DFT results

baddeleyite-type hafnium oxide, N substituting for O, 3-fold Hf-coordinated O site, mean distance 2.08 Å, total magnetic moment 0 μB for q = +5 and 1 μB for q = +4; r2SCAN (remark: it has rearranged away from the named sites; a lower electronic state was found; an unsure charge correction; one charge would lose its carrier to a band; such values missed their lab check); spectral width of the emission at T = 0 K (e⁻ capture, initial q = +5): 0.56 eV